First-principles data

dried amorphous SiO2, with strained, exposed Si and 1.4 free OH per nm², SiHCl3 adsorbed, 1.45 nm² cell / transition-state theory on rev-vdW-DF2//r2SCAN+rVV10 (remark: not checked against measurements; one patch of a glass that a learned potential made; the slab has a lower form) / Arrhenius activation energy of molecular desorption at 250 °C 0.40 eV / log10(k_des/s⁻¹) for molecular desorption at 150 °C 11.3 / log10(k_des/s⁻¹) for molecular desorption at 250 °C 12.2 / log10(k_des/s⁻¹) for molecular desorption at 350 °C 12.8